DFT results

With DFT-r2SCAN, we obtain for the (11-24) surface plane of BaGa2O4 (P-31m) a surface energy of 0.96 J/m2.
With strained cells' levels (r2SCAN, without spin-orbit coupling), we obtain for AgCu2PSe4 (I-42m) (temperature: 600, bands: hse06, carriers: holes, doping: 19) a holes' deformation potential of 2.6 eV.
Calculations on YZrB4 (P6/mmm) with DFT-r2SCAN yield an energy of formation of -0.85 eV/atom.
With r2SCAN with independent particles and G0W0's gap, where absorption reaches 1 per μm, we obtain for orthorhombic CaHfO3 (gap: G0W0, wavelength: 589, thickness: 500) a photon energy at which absorption reaches 1 per μm of 7.02 eV.